An O vacancy (charge +1; the missing O was bonded to 2 In, 1 Ga and 1 Zn; nearest metals In at 1.7 Å, Ga at 1.8 Å, Zn at 2.6 Å, In at 2.6 Å and Ga at 3.7 Å) in a-InGaZnO (In:Ga:Zn = 1:3:2) was studied in DFT-r2SCAN (remark: not checked against measurements; a learned potential made the glass; this form is never the stable one in HSE06), where its standard deviation of the whole ESR pattern from In, Ga and H hyperfine splittings equals 305.4 mT, its standard deviation of the whole ESR pattern from In, Ga and H hyperfine splittings (without the nucleus that adds most) equals 9.1 mT and its participation ratio of the spin (as a share of a cell of about 170 atoms) equals 0.050.
oxygen vacancy in 2:3:1 amorphous In-Ga-Zn oxide (In:Ga:Zn cation ratio) was studied in HSE06 (relaxed in HSE06) (remark: a learned potential made the glass; not checked against measurements; the RPA puts such levels lower in energy; some of its traps are shallow in r2SCAN, and may ionise in a larger cell), where its standard deviation over sites of the transition level (+2/0) equals 0.40 eV, its standard deviation over sites of the transition level (+2/0, after any downhill hop at each charge) equals 0.33 eV and its standard deviation over sites of the transition level (+2/0, with both charges kept at one site) equals 0.36 eV.